Simulation summary

With HSE06-D3//r²SCAN+rVV10, we obtain for SF6/H/Si0.5Ge0.5(100)-(2×1) with 1 ML H, i.e. one H per surface dimer atom (coverage 0.82 per nm², reacted: split into SF4 (unbound) and 2 × F (on Si), 2 S-F bonds opened) (remark: not checked against measurements; one random arrangement of the alloy; other products may be lower) a reactive adsorption energy E_ads vs. gas-phase adsorbate (more negative = stronger binding) of -3.54 eV.

With PBEsol + Boltzmann transport with a constant relaxation time, we obtain for CrB-type NiB (structure optimized with r2SCAN, axes chosen so that b > c > a) (remark: the same calculation in r2SCAN missed its lab check on Hall coefficients for a constant mean free path) an ordinary Hall coefficient for B ∥ a and ωcτ ≪ 1 at 295 K (RH < 0 for electrons) of 0.488 ×10⁻¹⁰ m³/C, a 295 K ordinary Hall coeff. (low field, B along b, − for electrons, + for holes) of 3.26 ×10⁻¹⁰ m³/C, a RH (ordinary, B → 0, B ∥ c, T = 295 K, negative if electron-like) of 1.90 ×10⁻¹⁰ m³/C and an ordinary Hall effect (OHE) coefficient averaged over orientations at 295 K (weak field, negative for electrons) of 1.88 ×10⁻¹⁰ m³/C.